DFT results

HgZr2O5 (space group Cmcm) was studied in HSE06, of the electrons alone, at long wavelengths, where its double refraction equals 0.085 and its index of refraction (n) equals 2.037. Within HSE06, monoclinic Cu2B2SeS3 (space group #5) is found to have a calculated smallest direct gap of 2.54 eV and a calculated E_g^SOC of 2.54 eV.